crystal; space group; method; square of the largest thickness-shear coupling factor k [%]; largest thin-film piezoelectric coefficient e31,f [C m⁻²]; highest figure of merit for piezoelectric energy harvesting [GPa]
monoclinic ScTi2O5; Cc, #9; r2SCAN+U and HSE06; 0.8; 0.41; 0.8